F-terminated amorphous Al2O3 (7.2 F nm⁻²), Al atom (bonded to O and 2 C, and to F of the surface) of intact adsorbed AlMe2(OiPr), at a coverage of 0.90/nm²; PBEsol ΔSCF on r2SCAN+rVV10 geometries (remark: not checked against measurements; one small patch, and a learned potential made the glass; the surface is metastable, as it has a lower form; a bond of the surface opens); core-level Al 2p3/2 binding-energy shift (relative to Al bonded to O and 2 C in gaseous AlMe2(OiPr)): 0.34 eV
(0001)-oriented AlN with three-quarters of a monolayer of fluorine atoms, referenced to the topmost aluminum layer, surface Al atom (bonded to F and 3 N; 1.7 Å below the adsorbate-free surface's top heavy atom) beside intact adsorbed EtSH, at a coverage of 1.00/nm²; HSE06 ΔSCF on r2SCAN+rVV10 geometries (remark: its lab check passed, but had no case like this; the slab has an unscreened polarization field; the slab's own field lowers the top's lines by roughly 0.55 eV against the substrate's; a bond of the surface opens); core-level Al 2p3/2 binding-energy shift (relative to the substrate's own line): -0.40 eV